Computed values

RuIrNi3Al5 (space group P4mm)
functional: r2SCAN
atomic volume: 12.4 Å³ per atom